Simulation summary

Within r2SCAN, Cu<sub>3</sub>Ca<sub>7</sub> (P6<sub>3</sub>mc) is found to have a N(E<sub>F</sub>) of 0.70 per eV per atom.